DFT results

crystal	symmetry	theory	result
rhombohedral Na$_{3}$Cr$_{3}$SnO$_{8}$	R$\bar{3}$m	r2SCAN+U	volume per atom 11.4 Å^3/atom
cubic CrFe$_{7}$	Fm$\bar{3}$m	r2SCAN	position of the reflectivity dip 600 nm; reflectivity at the dip wavelength 57 %
hexagonal Ba$_{5}$Al$_{5}$Sn	P$\bar{6}$m2	r2SCAN	single-crystal elastic constant C11 58.1 GPa; single-crystal elastic constant C12 12.3 GPa; single-crystal elastic constant C13 21.3 GPa; single-crystal elastic constant C33 60.6 GPa; single-crystal elastic constant C44 18.5 GPa
rhombohedral Pu$_{2}$Ir$_{3}$Zn	R$\bar{3}$m	r2SCAN	total magnetic moment per atom 0.00 μB/atom
hexagonal Hf$_{3}$Pt$_{2}$AuZn$_{3}$	P$\bar{6}$2m	r2SCAN	bare Drude plasma energy 3.70 eV; minimum Drude plasma frequency over polarization directions 2.26 eV; lowest volume plasmon energy E$_{p}$ 13.64 eV; solar-weighted absorptance of an optically thick sample 44 %; daylight transmittance of a 10 nm film 17 %; width of the hyperbolic region 0.00 eV
tetragonal RuPt$_{8}$	I4/mmm	r2SCAN	E$_{form}$ -0.01 eV per atom
rhombohedral MnTe$_{6}$O$_{13}$	R$\bar{3}$	HSE06	calculated direct band gap 3.55 eV; bandgap calculated with spin–orbit coupling (SOC) 3.47 eV
tetragonal Pt$_{9}$AuAl$_{2}$	P4/mmm	r2SCAN	V$_{zz}$(Al) -0.22 ×10²¹ V/m²; aluminum electric field gradient (EFG) asymmetry parameter 0.00; modulus of the aluminum nuclear quadrupole coupling e²Qq/h 0.777 MHz; Al NQR frequency ν$_{NQR}$ (highest line) 0.233 MHz
monoclinic Hf$_{4}$V$_{2}$Ga$_{3}$C$_{3}$	C2/c	r2SCAN	⟨q$_{Bader}$⟩(Hf) 1.68 e; ⟨q$_{Bader}$⟩(V) 1.22 e; ⟨q$_{Bader}$⟩(Ga) -0.96 e; ⟨q$_{Bader}$⟩(C) -2.09 e
tetragonal LaCu$_{2}$InSi	P4/nmm	r2SCAN	B$_{0}$ 95 GPa
HfMn8Al3	P3m1	r2SCAN	plasma frequency 1.19 eV; root mean square (RMS) electron velocity on the Fermi surface 1.07 ×10⁵ m/s; product of resistivity and mean free path 40.5 ×10⁻¹⁶ Ω m²; smallest intraband plasma frequency 1.14 eV; plasma frequency along the direction where it is highest 1.28 eV; ρ × λ (best axis) 37.2 ×10⁻¹⁶ Ω m²
orthorhombic Ba$_{3}$AlHO$_{4}$	Pnma	r2SCAN	B$_{0}$ 72 GPa
orthorhombic Y$_{2}$Pd$_{5}$Ga$_{3}$	Cmc2$_{1}$	r2SCAN	n(Ga 4p) per atom summed over filled states 2.2; occupied Ga 4p band center relative to the Fermi level -3.08 eV
Rb2Li4Gd4S9	C2/m	r2SCAN	energy offset ΔE to the next same-spin valence band 0.01 eV
hexagonal CaNi$_{3}$Sn$_{2}$	P6$_{3}$/mmc	r2SCAN	E$_{form}$ -0.31 eV per atom
Sr2Pd3Al9	C2/c	r2SCAN	volume per atom 18.0 Å^3/atom